Calculated properties

At the DFT (PBEsol) level, ordered Sc0.5Al0.5N (space group P3m1) (remark: doubtful) shows a directionally averaged hole effective mass (harmonic mean) of 4.707 m0.